First-principles data

Crystal; Case; Method; H 1s contribution to the hole orbital after ionisation without geometry relaxation [%]; La 5d contribution to the hole orbital after ionisation without geometry relaxation [%]; La 6s contribution to the hole orbital after ionisation without geometry relaxation [%]; O 2p contribution to the hole orbital after ionisation without geometry relaxation [%]; Root-mean-square radius of the orbital emptied on vertical ionisation [Å]
gaseous LaH(OiPr)2; name: hydridodiisopropoxolanthanum; ωB97M-V//ωB97X-D3(BJ); 64; 12; 10; 7; 1.6